First-principles data

DFT-HSE06 predicts that In₂HfS₃ [P2₁/m, No. 11] has a calculated band gap of 0.13 eV.
As measured, CuAlTe2 (I-42d) has a band gap of 2.06 eV (approximate). DD-r2SCANH with spin-orbit coupling predicts that CuAlTe₂ [I4̄2d, No. 122] has a calculated band gap of 2.17 eV.